Simulation summary

When a hafnium-on-calcium substitution (Hf_Ca) (next to 6 As and 6 Cu) in trigonal Ni2Cu2Ca3As4 (P-3m1) (sublattice concentration 1/9) is calculated with HSE12s, the density of states within about 0.4 eV of the Fermi level is 0.325 states/eV per atom.
We ran LDA on a 2D sheet of hexagonal VSe2 (P-6m2) (3 monolayers) and found that its magnetic moment is 0.25 μB per atom.
We ran optB88-vdW on the (001) surface of Ir2Rh (I41/amd) (17.2 Å film) and found that its work function is 5.52 eV.
When a 2D sheet of Mo2SSe2Te is calculated with r²SCAN+D3(BJ)-ATM (remark: doubtful), the electron affinity is 3.58 eV.
When a neutral Si vacancy (site 2 of 3) in SrLaSi3 (Cmcm) (30-atom cell) is calculated with r2SCAN, the mean outward shift of the defect site's first shell of neighbours is -0.208 Å and the largest shift of a host atom is 0.229 Å.
When a rhodium-on-platinum substitution (Rh_Pt) (site 2 of 2) in triclinic Pt4SnS10 (P-1) (sublattice concentration 1/8) is calculated with HSE06, the theoretical widest gap near the Fermi level is 1.202 eV and the theoretical gap between filled and empty levels is 0.000 eV.
We ran HISS on a neutral rhodium vacancy (V_Rh) in a sheet of GaRhSe3 (supercell of 20 atoms) (remark: doubtful: the cell, or its vacuum, may be too small for this result) and found that its theoretical widest gap near the Fermi level is 0.849 eV, its theoretical gap between filled and empty levels is 0.166 eV, its net spin moment of the cell is 1 μB and its largest spin moment on one atom is 0.213 μB.
When a (010)-oriented surface of monoclinic ZrKSe2F (P21/m) (film 7.7 angstroms in thickness) is calculated with SevenNet-l3i5+D3(BJ) (machine-learned potential), the surface energy is 0.57 J/m².
When tetragonal CuPdHf (I4mm) is calculated with BEEF-vdW, the density of states within about 0.2 eV of the Fermi level is 0.414 states/eV per atom and the mean Fermi velocity is 4.798 10⁵ m/s.
When a neutral zirconium vacancy (V_Zr) in rhombohedral Zr2Be17 (R-3m) (supercell of 38 atoms) is calculated with WC, the density of states within about 0.4 eV of the Fermi level is 0.184 states/eV per atom.
We ran HSE06 on a (11-20)-oriented surface of rhombohedral Ir2Sc4Si (R-3m) (film 11.3 angstroms in thickness) and found that its density of states within about 0.2 eV of the Fermi level is 0.459 states/eV per atom.
When tetragonal WCaO4 (I41/amd) is calculated with PBEsol, the formation energy is -2.65 eV per atom. In the lab, WCaO4 (I41/a) shows a formation enthalpy of -387 kcal/mol, or -2.8 eV/atom (298 K).
When Zr substituting for Al in 2H-CuAlO2 (P63/mmc) (1 in 8) is calculated with r2SCAN, the lattice constant a is 2.918 Å, the lattice constant c is 11.35 Å, the mean distance from the doped site to its 6 nearest neighbours is 2.078 Å and the change in volume per atom is 5.733 %.
We ran HSE06 on the (001) surface of MnTiO3 (Pnma) (10.2 Å film) (remark: not the ground state) and found that its ionization energy is 6.24 eV.
When orthorhombic In3B2PAs4 (Imm2) is calculated with HISS (remark: doubtful), the theoretical band gap is 0.63 eV.
We ran vdW-DF2 on a rhenium-on-copper substitution (Re_Cu) in tetragonal Cu2BaO2 (I41/amd) (sublattice concentration 1/12) (remark: doubtful: it includes the strain energy of another functional's geometry) and found that its substitution energy is 2.86 eV.
When a (100)-oriented surface of tetragonal GaPd2Mn (I4/mmm) (film 7.9 angstroms in thickness) is calculated with r2SCAN, the density of states within about 0.2 eV of the Fermi level is 0.469 states/eV per atom and the largest spin moment on one atom is 4.500 μB.
We ran PBEsol on Lu substituting for Ba (10-fold site) in BaIrO3 (C2/c) (1 in 6) and found that its lattice constant a is 5.699 Å, its lattice constant b is 9.796 Å, its lattice constant c is 14.15 Å, its mean distance from the doped site to its 10 nearest neighbours is 2.603 Å and its change in volume per atom is -1.701 %.
When orthorhombic RhCoAs2 (Pmn21) is calculated with PBEsol+DMFT, the largest lasting moment of a d shell in the paramagnet is 0.219 μB, the largest instantaneous moment of a d shell is 1.405 μB and the mass enhancement of the quasiparticles is 1.309.
We ran MGGAC on a (10-10)-oriented surface of hexagonal RuLaMg (P-62m) (film 6.3 angstroms in thickness) and found that its theoretical band gap is 0.00 eV.
We ran MVS on a (001) film of Ba2PdGa2 (about 11 Å thick (on the ordered crystal's own axes)) and found that its work function is 2.39 eV.
When tetragonal AlTi2RhCu2 (I4/mmm) is calculated with PBEsol, the volume is 13.7 Å³ per atom.
When a (001)-oriented surface of orthorhombic ScAsSe (Pnma) (film 9.0 angstroms in thickness) is calculated with HSE06, the mean distance to the nearest neighbour is 2.579 Å, the distance between the film's outermost nuclei is 7.893 Å and the shortest distance between two atoms is 2.509 Å.
When a (010)-oriented surface of orthorhombic ordered Hf0.25Ti0.75Si (Pmc21) (film 10.1 angstroms in thickness) is calculated with r²SCAN+rVV10, the work function is 4.09 eV.